Formula  System  Functional  Remark  Ground-state IAO charge of O [e]
amorphous ZrO<sub>2</sub> film on amorphous Al<sub>2</sub>O<sub>3</sub>  O atom (bonded to 1 Al at 1.96 Å and 2 Zr at 1.99 to 2.13 Å; 2.3 Å from the defect's centre; 0.9 Å into the amorphous ZrO2 from the interface) at an O vacancy (charge 0; 1.1 Å into the amorphous Al2O3 from the interface) in a stack  hybrid DFT (HSE06)  one small model of the interface  -0.81